Simulation summary

crystal  symmetry  functional  result
CdCsAsO4  No. 11  HSE06  calculated bandgap 4.38 eV
ZrTi2Fe9  R-3m  r²SCAN  crystallographic density Dx 7.08 g/cm³; E_compound − E_competing phases 25 meV/atom; cohesive energy Ec 4.89 eV/atom; DOS at the Fermi level 0.37 per eV per atom
HgMg2Te3  No. 44  an optimally tuned hybrid (PBE-based, with a spin-orbit correction)  calculated difference between the minimum direct gap and the fundamental gap with the optimally tuned hybrid functional 0.00 eV
ordered Ge0.25Si0.75O2  No. 71  r²SCAN  r²SCAN fraction of the positive part of CTE(300 K) compensated by modes with γi < 0 0.00 %; αV/3 at 300 K (r2SCAN, full QHA) 4.9 ppm/K; highest linear thermal expansivity over all directions at 300 K from r2SCAN 7.3 ppm/K; min. directional CLTE (r2SCAN, 300 K) 1.6 ppm/K; minimum axial CTE at 300 K (r2SCAN) 1.6 ppm/K